Simulation summary

B3LYP-D4/C-PCM with no outer waters run on CrO3Cl⁻ (aq), tetrahedral geometry, singlet state finished: bond distance between Cr and Cl = 2.203 angstrom, Cr–O_oxo distance = 1.596 angstrom